r2SCAN+rVV10 predicts that indium gallium sulfide (InGaS3) (space group Cmc2_1) has a heat of formation of -0.80 eV atom⁻¹. hybrid DFT (HSE06) predicts that thallium copper fluoride (TlCuF3) (space group I4/mcm) has a theoretical band-gap energy of 3.66 eV. DFT (r2SCAN) gives titanium chromium carbide (Ti4CrC3) (space group Pbcm) a density of 4.77 g/cm3, an energy of cohesion of 6.35 eV atom⁻¹ and a density of states at the Fermi energy of 0.391 per eV per atom. DFT (r2SCAN) gives CoSc2VN4 (space group P-1) a theoretical band-gap energy of 0.00 eV.